Computed values

Y₄Co₃C₅ in C2/m
functional: DFT-r2SCAN
mean net atomic charge of Y from Bader analysis: 1.76 e
mean net atomic charge of Co from Bader analysis: -0.31 e
mean net atomic charge of C from Bader analysis: -1.22 e

Cs3NaIn2Br6 in C2/m
functional: r²SCAN+rVV10
mean net atomic charge of Cs from Bader analysis: 0.83 e
mean net atomic charge of Na from Bader analysis: 0.89 e
mean net atomic charge of In from Bader analysis: 0.71 e
mean net atomic charge of Br from Bader analysis: -0.80 e

YZnIn in Imm2
functional: DFT-r2SCAN
mean net atomic charge of Y from Bader analysis: 1.55 e
mean net atomic charge of Zn from Bader analysis: -0.64 e
mean net atomic charge of In from Bader analysis: -0.91 e

Zr₃Pd₁₂Ag in P4/mmm
functional: DFT-r2SCAN
mean net atomic charge of Zr from Bader analysis: 1.81 e
mean net atomic charge of Pd from Bader analysis: -0.46 e
mean net atomic charge of Ag from Bader analysis: 0.11 e